First-principles data

[ωB97M-V//ωB97X-D3(BJ)] reaction PH2(NCO)(g) + e⁻ → PH(NCO)⁺(g) + H⁻(g) + e⁻ (remark: not checked against measurements): minimum energy thermochemically required for the reaction at 0 K = 10.91 eV
[CCSD(T)//ωB97X-D3(BJ)] gas-phase dissociative electron attachment e⁻ + SiCl2(SMe) → SiCl(SMe) + Cl⁻ (remark: not checked against measurements): minimum energy thermochemically required for the reaction at 0 K = -0.76 eV
[ωB97M-V//ωB97X-D3(BJ)] dissociative electron capture by gaseous Co(CO)(NO)(N2) to form the Co(CO)(NO)⁻ anion and neutral N2 (remark: not checked against measurements; spin-contaminated): minimum energy thermochemically required for the reaction at 0 K = -1.00 eV
[PBE0-D3(BJ)//ωB97X-D3(BJ)] electron-induced heterolytic dissociation Ir(CO)(PH3) → Ir(CO)⁻ + PH3⁺ in the gas phase (remark: not checked against measurements; includes a large, rough spin-orbit shift): minimum energy thermochemically required for the reaction at 0 K = 10.40 eV